Simulation summary

We ran DFT-PBEsol on Ga on W's site at the 1/2⟨111⟩ edge dislocation in tungsten (W) [No. 229] (b = 1/2⟨111⟩, line direction ⟨112⟩, slip plane (110), defect spacing of 7.7 Å along the line) (remark: the same calculation in r2SCAN missed its lab check) and found that its dislocation binding energy Eb (Eb > 0 means attraction) is 1.03 eV.